Simulation summary

According to HSE06+SOC, the interface of Al0.0625Ga0.9375Sb with In0.125Al0.875As0.125Sb0.875, pseudomorphic on InP0.5625Sb0.4375(001) has a CBO (second layer − the first layer) of 0.479 eV, a VBO (first layer − the second layer) of 0.430 eV, a computed Eg(first layer) of 0.526 eV and a computed Eg(second layer) of 1.435 eV.
At the a dielectric-dependent hybrid+SOC level, the interface of BaZr0.5Ti0.5O3 with BaSn0.25Ge0.75O3, pseudomorphic on BaHf0.5Ti0.5O3(001) (remark: this method failed a lab check: barrier for electrons) shows a CBO (second layer − the first layer) of -2.035 eV.
At the HSE06+SOC level, the interface of GaAs0.1875Sb0.8125 with In0.8125Al0.1875As0.875Sb0.125, pseudomorphic on AlAs0.375Sb0.625(001) shows a CBO (second layer − the first layer) of -0.546 eV, a VBO (first layer − the second layer) of 0.492 eV, a computed Eg(first layer) of 0.578 eV and a computed Eg(second layer) of 0.524 eV.
At the HSE06+SOC level, the interface of AlSb with CdSe, pseudomorphic on GaSb(110) (remark: this method failed a lab check: barrier for electrons) shows a CBO (second layer − the first layer) of -1.278 eV.
According to HSE06+SOC, In0.625Ga0.375P/In0.4375Al0.4375Ga0.125P on In0.625Ga0.375P(001) has a CBO (second layer − the first layer) of 0.151 eV, a VBO (first layer − the second layer) of 0.177 eV, a computed Eg(first layer) of 1.714 eV and a computed Eg(second layer) of 2.042 eV.
At the HSE06+SOC level, In0.75Al0.25As/InAs0.4375P0.5625 on AlAs0.4375Sb0.5625(110) shows a CBO (second layer − the first layer) of -0.082 eV, a VBO (first layer − the second layer) of 0.103 eV, a computed Eg(first layer) of 0.871 eV and a computed Eg(second layer) of 0.893 eV.
According to HSE06+SOC, the interface of In0.4375Al0.5Ga0.0625P with Al0.4375Ga0.5625As, pseudomorphic on GaAs(110) has a CBO (second layer − the first layer) of 0.265 eV, a VBO (first layer − the second layer) of -0.531 eV, a computed Eg(first layer) of 2.187 eV and a computed Eg(second layer) of 1.921 eV.
According to a dielectric-dependent hybrid+SOC, SrHf0.75Ge0.25O3/AgTaO3 on PrScO3(001) (remark: this method failed a lab check: barrier for electrons) has a CBO (second layer − the first layer) of -2.337 eV.
According to a dielectric-dependent hybrid+SOC, the interface of SrSn0.75Ti0.25O3 with PbZrO3, pseudomorphic on Sr0.5Ca0.5Hf0.25Sn0.75O3(001) (remark: this method failed a lab check: barrier for electrons) has a CBO (second layer − the first layer) of -0.641 eV.
According to HSE06+SOC, the interface of In0.8125Al0.1875P with In0.5625Ga0.4375P, pseudomorphic on In0.5625Ga0.4375P(001) has a CBO (second layer − the first layer) of -0.020 eV, a VBO (first layer − the second layer) of -0.028 eV, a computed Eg(first layer) of 1.864 eV and a computed Eg(second layer) of 1.816 eV.
According to HSE06+SOC, the interface of Al0.0625Ga0.9375As0.8125P0.1875 with Al0.875Ga0.125As0.8125P0.1875, pseudomorphic on GaAs(001) has a CBO (second layer − the first layer) of -0.063 eV, a VBO (first layer − the second layer) of 0.487 eV, a computed Eg(first layer) of 1.525 eV and a computed Eg(second layer) of 1.949 eV.
According to a dielectric-dependent hybrid+SOC, the interface of La0.5Y0.5Al0.5Ga0.5O3 with LaAlO3, pseudomorphic on La0.5Y0.5Al0.5Ga0.5O3(001) (remark: this method failed a lab check: barrier for electrons) has a CBO (second layer − the first layer) of -1.309 eV.
At the HSE06+SOC level, In0.0625Al0.9375As/AlAs0.1875P0.8125 on GaAs(001) shows a CBO (second layer − the first layer) of -0.409 eV, a VBO (first layer − the second layer) of 0.340 eV, a computed Eg(first layer) of 1.923 eV and a computed Eg(second layer) of 1.854 eV.
At the a dielectric-dependent hybrid+SOC level, the interface of β-AlIn0.25Ga0.75O3 with β-Ga2O3, pseudomorphic on β-Al0.5Ga1.5O3(001) shows a CBO (second layer − the first layer) of -0.518 eV, a computed Eg(first layer) of 5.789 eV and a computed Eg(second layer) of 5.150 eV.
At the HSE06+SOC level, Al0.125Ga0.875As/Al0.9375Ga0.0625As on GaAs(001) shows a CBO (second layer − the first layer) of 0.055 eV, a VBO (first layer − the second layer) of 0.474 eV, a computed Eg(first layer) of 1.439 eV and a computed Eg(second layer) of 1.968 eV.
According to HSE06+SOC, the interface of Al0.8125Ga0.1875N with In0.0625Al0.9375N, pseudomorphic on AlN(0001) has a CBO (second layer − the first layer) of -0.094 eV, a computed Eg(first layer) of 5.180 eV and a computed Eg(second layer) of 4.974 eV.
According to HSE06+SOC, the interface of ZnTe with GaSb, pseudomorphic on GaSb(110) (remark: this method failed a lab check: barrier for electrons) has a CBO (second layer − the first layer) of -0.578 eV. As measured, the interface of GaSb with ZnTe has a conduction band offset of 1.25 eV (in size, crystalline ZnTe on GaSb(110), photoemission).
According to HSE06+SOC, the interface of In0.4375Al0.5Ga0.0625As with GaAs0.375Sb0.625, pseudomorphic on InP(001) has a CBO (second layer − the first layer) of 0.043 eV, a VBO (first layer − the second layer) of -0.791 eV, a computed Eg(first layer) of 1.396 eV and a computed Eg(second layer) of 0.648 eV.
According to a dielectric-dependent hybrid+SOC, LaScO3/La0.5Bi0.5Al0.25Sc0.75O3 on La0.5Bi0.5Al0.25Sc0.75O3(001) (remark: this method failed a lab check: barrier for electrons) has a CBO (second layer − the first layer) of -1.409 eV.
According to HSE06+SOC, the interface of Al0.5Ga0.5As with In0.125Al0.875As0.6875P0.3125, pseudomorphic on GaAs(001) has a CBO (second layer − the first layer) of -0.311 eV, a VBO (first layer − the second layer) of 0.342 eV, a computed Eg(first layer) of 1.956 eV and a computed Eg(second layer) of 1.988 eV.
At the HSE06+SOC level, the interface of Hg0.375Cd0.625Se with CdSe, pseudomorphic on CdSe(001) shows a CBO (second layer − the first layer) of 0.457 eV, a VBO (first layer − the second layer) of 0.224 eV, a computed Eg(first layer) of 0.706 eV and a computed Eg(second layer) of 1.387 eV.
According to HSE06+SOC, the interface of GaP with Al0.4375Ga0.5625P, pseudomorphic on GaP(110) has a CBO (second layer − the first layer) of -0.268 eV, a VBO (first layer − the second layer) of 0.252 eV, a computed Eg(first layer) of 2.218 eV and a computed Eg(second layer) of 2.202 eV.
According to HSE06+SOC, the interface of In0.875Ga0.125As with GaAs0.5625Sb0.4375, pseudomorphic on InP(001) has a CBO (second layer − the first layer) of 0.560 eV, a VBO (first layer − the second layer) of -0.239 eV, a computed Eg(first layer) of 0.369 eV and a computed Eg(second layer) of 0.690 eV.
According to a dielectric-dependent hybrid+SOC, the interface of β-Al0.75In0.25GaO3 with β-Al0.5Ga1.5O3, pseudomorphic on β-Ga2O3(001) has a CBO (second layer − the first layer) of -0.052 eV, a computed Eg(first layer) of 5.496 eV and a computed Eg(second layer) of 5.391 eV.